{"formula": "W (wolfram)", "case": "(110)-oriented surface, t_film = 11.3 Å", "xc": "DFT-PBE", "density of states within about 0.2 eV of the Fermi level [states/eV per atom]": 0.689}
{"formula": "W6C5 (110)", "sg": "C2/m", "case": "t_film = 8.7 Å", "xc": "DFT (r2SCAN)", "work function [eV]": 4.34}
{"formula": "rock salt indium mononitride", "xc": "DFT-PBEsol", "density of states within about 0.2 eV of the Fermi level [states/eV per atom]": 0.018}
{"formula": "GaAs (gallium monoarsenide)", "case": "(110) surface slab, thickness ≈ 10 Å, Sb substituted for the outermost As", "xc": "DFT-PBE", "ionization energy [eV]": 4.45}
{"formula": "HfC (hafnium(IV) carbide)", "case": "(001) surface slab, thickness ≈ 12 Å, Zr substituted for the outermost Hf", "xc": "DFT-PBE", "work function [eV]": 3.96}
{"formula": "ZnMgO2", "sg": "R-3m", "case": "chlorine replacing oxygen, 1 out of 14", "xc": "DFT (LDA)", "remark": "doubtful: it includes the strain energy of another functional's geometry", "substitution energy [eV]": 5.32}
{"formula": "AlIn2YO6", "sg": "R3", "xc": "DFT-PBE", "remark": "doubtful: it includes the strain energy of another functional's geometry", "energy of mixing from Y3AlO6 and In3AlO6 in the R3 structure [meV/atom]": 8.884}
{"formula": "wurtzite GaN", "sg": "P63mc", "case": "(10-10) surface, 8.3 Å film", "xc": "HSE06@PBE", "computed band gap [eV]": 2.86, "observed": "bulk GaN (P63mc): band gap = 3.45 eV (298 K, direct)"}
{"formula": "ZrSrAs2", "sg": "R-3m", "case": "neutral strontium monovacancy, 28-atom cell, chemical potentials of the pure elements", "xc": "PBE+rVV10L", "remark": "doubtful: it includes the strain energy of another functional's geometry", "formation energy [eV]": 3.84}
{"formula": "LaSiGeNbO8", "sg": "I-4m2", "xc": "DFT (LDA)", "density [g/cm³]": 5.367, "mean distance to the nearest neighbour [Å]": 1.773, "lattice constant a [Å]": 6.860, "lattice constant c [Å]": 6.056, "mean distance from Si to its 4 nearest neighbours [Å]": 1.622, "mean distance from Ge to its 4 nearest neighbours [Å]": 1.759}
{"formula": "R8 germanium", "case": "gallium at a substitutional site (site 2 of 2), 1 out of 32", "xc": "rev-vdW-DF2", "density of states within about 0.4 eV of the Fermi level [states/eV per atom]": 0.172}
{"formula": "thiogallate-type cadmium aluminum sulfide", "case": "gold replacing cadmium, 1 out of 5", "xc": "DFT-PBEsol", "net spin moment of the cell [μB]": 1, "largest spin moment on one atom [μB]": 0.238}
{"formula": "ZrTiSi2", "sg": "Pmn21", "xc": "SevenNet-0 (machine-learned potential)", "remark": "without LO-TO splitting", "highest zone-center phonon [cm⁻¹]": 371}
{"formula": "LaYAl2O6", "sg": "R32", "case": "neutral O vacancy (5-fold site), 40-atom cell", "xc": "HSE06@PBE", "computed widest gap near the Fermi level [eV]": 3.133, "computed gap between filled and empty levels [eV]": 2.824}
{"formula": "HfSSe", "sg": "P21/m", "case": "sheet, 2 layers", "xc": "WC", "remark": "doubtful: it includes the strain energy of another functional's geometry", "cleavage energy [J/m²]": 0.02}
{"formula": "orthorhombic SnAg3 (100)", "case": "t_film = 4.8 Å", "xc": "r²SCAN+rVV10", "density of states within about 0.2 eV of the Fermi level [states/eV per atom]": 0.475}
{"formula": "θ-CuAl2", "xc": "DFT-PBEsol", "lattice constant a [Å]": 5.996, "lattice constant c [Å]": 4.833, "density [g/cm³]": 4.492, "mean distance to the nearest neighbour [Å]": 2.511, "shortest distance between two atoms [Å]": 2.416, "observed": "a = 6.07, c = 4.87 Å (θ), density = 4.36 g/cm³ (θ)"}
{"formula": "CuPt-ordered GaAlAs2 (11-20)", "case": "t_film = 10.2 Å", "xc": "HSE06@PBE", "ionization energy [eV]": 5.50}
{"formula": "MoWS3Te", "sg": "Pmn21", "xc": "MACE-MPA-0+D3(BJ) (machine-learned potential)", "shear modulus (Hill average) [GPa]": 32.18, "Young's modulus (Hill average) [GPa]": 80.25, "Poisson's ratio (Hill average)": 0.247}
{"formula": "GaInSe3 (11-20)", "sg": "R3c", "case": "t_film = 13.6 Å", "xc": "DFT (r2SCAN)", "computed band gap [eV]": 0.88}
{"formula": "Pb5S4Se", "sg": "P-1", "xc": "PET-OMat-S (machine-learned potential)", "volume [Å³ per atom]": 27.6}
{"formula": "SnSiO4", "sg": "P21", "case": "gallium replacing tin, 1 out of 4", "xc": "DFT-PBEsol", "net spin moment of the cell [μB]": 1, "largest spin moment on one atom [μB]": 0.120}
{"formula": "InScN2 (11-20)", "sg": "P3m1", "case": "t_film = 8.9 Å", "xc": "DFT-PBEsol", "remark": "doubtful: it includes the strain energy of another functional's geometry", "surface energy [J/m²]": 1.54}
{"formula": "RuCo3", "sg": "Pm-3m", "xc": "PET-OMat-S (machine-learned potential)", "shear modulus (Hill average) [GPa]": 106.7, "Young's modulus (Hill average) [GPa]": 242.9, "highest zone-centre vibration of the computed cell [cm⁻¹]": 215.7, "energy of mixing from Co and Ru in the Fm-3m structure [meV/atom]": 127.8, "Poisson's ratio (Hill average)": 0.138, "longitudinal speed of sound in a polycrystal [km/s]": 5.039}
{"formula": "TiWO4 (100)", "sg": "I-4m2", "case": "t_film = 7.8 Å", "xc": "DFT (LDA)", "surface energy [J/m²]": 1.30}
{"formula": "Ge3Si5", "sg": "Pm", "case": "neutral germanium monovacancy (site 1 of 3), 32-site supercell", "xc": "DFT-PBEsol", "remark": "doubtful: a label or description may not fit the structure that was computed", "mean outward shift of the defect site's first shell of neighbours [Å]": -0.605, "largest shift of a host atom [Å]": 1.998}
{"formula": "ZnPS3", "sg": "C2/m", "xc": "PBE+D3(BJ)", "mean spacing of the layers [Å]": 6.352}
{"formula": "Ga4ZnMgO8", "sg": "F-43m", "xc": "mBJ", "electron effective mass [electron masses]": 0.36}
{"formula": "TaTiO4 (110)", "sg": "I41md", "case": "t_film = 9.5 Å", "xc": "PET-OMat-S (machine-learned potential)", "surface energy [J/m²]": 0.88}
{"formula": "AlTa6SiC4", "sg": "P-6m2", "xc": "DFT-PBEsol", "density of states within about 0.4 eV of the Fermi level [states/eV per atom]": 0.320}
{"formula": "Sn2SSe3", "sg": "P21/m", "xc": "PBE0@PBE", "computed smallest direct gap [eV]": 2.144}
{"formula": "HfTiO4", "sg": "Pmma", "xc": "DFT-PBE", "lattice constant a [Å]": 6.133, "lattice constant b [Å]": 6.166, "lattice constant c [Å]": 8.704}